| crystal | system | method | mean distance from P to 3 C neighbours (for the defect's P) [Å] | mean distance from N to 3 Si neighbours (for the defect's N) [Å] |
|---|---|---|---|---|
| 4H-silicon carbide | P_Si-N_C pair, 4H, q = 0, Cs symmetry | HSE06 at r²SCAN's lattice | 1.803 | 1.780 |